Computed values

- Y$_3$Ni in Cmcm: MACE-MPA-0 (machine-learned potential) E$_{form}$ -0.22 eV/atom
- Zr$_6$Si$_2$BC in C2/m: vdW-DF-cx (remark: doubtful: it includes the strain energy of another functional's geometry) E$_{form}$ -0.79 eV/atom
- Ca$_3$Ag$_2$Al in P4/mmm: PET-OMat-S (machine-learned potential) E$_{form}$ -0.28 eV/atom
- ordered GaP$_{0.5}$As$_{0.375}$Sb$_{0.125}$ in P3m1: PBEsol E$_{form}$ -0.29 eV/atom
- Ca$_5$Ga$_4$Pb in P4/mmm: PET-OMat-S (machine-learned potential) (remark: doubtful: it relaxed to a cell whose proportions differ from the given one's by over 8%) E$_{form}$ -0.44 eV/atom
- LiTiPt2 in P4/mmm: RPA@r²SCAN (remark: doubtful: it includes the strain energy of another functional's geometry) E$_{form}$ -0.81 eV/atom
- TaNb$_2$TiCo$_8$ in P3m1: r2SCAN (remark: doubtful) E$_{form}$ -0.13 eV/atom
- ZrSc2Pt3Zn3 in Amm2: PET-OMAD-S (machine-learned potential) E$_{form}$ -0.88 eV/atom
- Cs$_2$NiTe$_2$ in C2/m: HSE06 (remark: doubtful: it includes the strain energy of another functional's geometry) E$_{form}$ -0.84 eV/atom
- BiSbO$_4$ in I4$_1$/amd: MS0 E$_{form}$ -1.25 eV/atom
- WTiO$_4$ in I4$_1$md: LDA (remark: doubtful: it includes the strain energy of another functional's geometry) E$_{form}$ -2.87 eV/atom
- Nb$_4$Ta$_3$Mo$_2$ in P$\bar{3}$m1: LDA E$_{form}$ -0.06 eV/atom